Computed values

[hybrid DFT (HSE06)] orthorhombic AlGa3P3Sb (Amm2, No. 38), neutral antimony-on-aluminum antisite defect, 32-atom simulation cell, with respect to the elemental phases (remark: doubtful: it includes the strain energy of another functional's geometry): ΔE_f = 3.4 eV
[DFT (r2SCAN)] monoclinic AgCu2Au2Ni4 (Cm, No. 8): formation energy = 0.1 eV atom⁻¹
[hybrid DFT (HSE06)] cubic Mg3N2, manganese at the magnesium position, on 1 of 24 sublattice sites: substitution energy E_sub = 0.8 eV
[r2SCAN+D3(BJ)-ATM] orthorhombic Hf3CSb (Cmcm, No. 63), chlorine at the carbon position, on 1 of 6 sublattice sites: substitution energy E_sub = 1.5 eV
[DFT (r2SCAN)] tetragonal Bi4ZnMgCa2 (I-4m2, No. 119) (remark: doubtful): density of states N(E) averaged over approximately E_F ± 0.4 eV = 0.127 states/eV per atom
[DFT (LDA)] tetragonal Rh4YSi2 (P4_2/mnm, No. 136): density of states N(E) averaged over approximately E_F ± 0.4 eV = 0.666 states/eV per atom
[DFT (PBEsol)] monoclinic Au4Ta (C2/m, No. 12), neutral gold-on-tantalum antisite defect, Au-rich environment, 30 atoms per supercell: ΔE_f = -0.5 eV
[hybrid DFT (HSE06)] trigonal PbGeTeO6 (P312, No. 149), (11-20) surface, 5.1-Å-thick slab: computed E_g^dir = 4.646 eV
[r2SCAN+D3(BJ)] monoclinic ZrHf3S7Se (Pm, No. 6), platinum at the hafnium position (site 2 of 3), on 1 of 6 sublattice sites: substitution energy E_sub = 5.2 eV
[SevenNet-0 (machine-learned potential)] monoclinic VNb3O8 (C2/m, No. 12): B_0 = 60 GPa
[DFT (PBEsol)] rhombohedral Pt6CdMg3Si2 (R3m, No. 160): mixing enthalpy with respect to R-3m Mg2Pt3Si and R-3m Cd2Pt3Si = -6.332 meV/atom
[DFT (LDA)] MgPSe3, tellurium at the selenium position in a sheet, on 1 of 24 sublattice sites: electron affinity = 4.0 eV
[DFT (PBEsol)] rhombohedral Sc5N4 (R-3m, No. 166), neutral nitrogen vacancy (site 1 of 2), N-rich environment, 36 atoms per supercell: ΔE_f = 4.6 eV
[HSE12] hexagonal Cu3LaGe2 (P6_3/mmc, No. 194), (10-10) surface, 7.1-Å-thick slab (remark: doubtful: it includes the strain energy of another functional's geometry): surface formation energy = 1.4 J/m²
[r2SCAN+rVV10] rhombohedral Fe4Mn3 (R3m, No. 160) (remark: not the ground state): density of states N(E) averaged over approximately E_F ± 0.4 eV = 0.827 states/eV per atom, spin polarization near E_F = -60.67 %, maximum spin magnetic moment on a single atom = 3.694 μ_B
[DFT (PBEsol)] C40 CrSi2 (P6222), Br substituting for Si, 1 in 18: substitution energy E_sub = 5.2 eV
[HISS] monoclinic AuV (P2_1/m, No. 11), (100) surface, 10.9-Å-thick slab: density of states N(E) averaged over approximately E_F ± 0.2 eV = 0.379 states/eV per atom
[r2SCAN+rVV10] zinc-blende CdTe (F-43m), Hf substituting for Cd, 1 in 16 (remark: doubtful): substitution energy E_sub = 1.6 eV
[optB88-vdW] orthorhombic AlZr3N (Cmcm, No. 63): density of states N(E) averaged over approximately E_F ± 0.4 eV = 0.632 states/eV per atom
[hybrid DFT (HSE06)] trigonal Al2NbZr3C2 (P3m1, No. 156): computed bandgap = 0.0 eV
[DFT (PBEsol)] rhombohedral GdBaO3 (R-3c, No. 167), (10-10) surface, 3.6-Å-thick slab (remark: doubtful: the cells may differ in a second way, such as a distortion that only some of them made, so their differences needn't come from the stated change): minimum distance between any two atoms = 2.132 Å
[DFT (r2SCAN)] rhombohedral CdK4Br6 (R-3c, No. 167), neutral bromine vacancy, 44-atom simulation cell, with respect to the elemental phases: ΔE_f = 3.5 eV
[SevenNet-0 (machine-learned potential)] tetragonal CoFeMn2 (I-4m2, No. 119), (100) surface, 3.5-Å-thick slab: surface formation energy = 1.9 J/m²
[DFT (r2SCAN)] tetragonal WTa8 (I4/mmm, No. 139): a = 9.881 Å, c = 3.278 Å